Y3Mg3IrPd2 (P-62m) was studied in r²SCAN, where its ΔEf equals -0.7 eV per atom.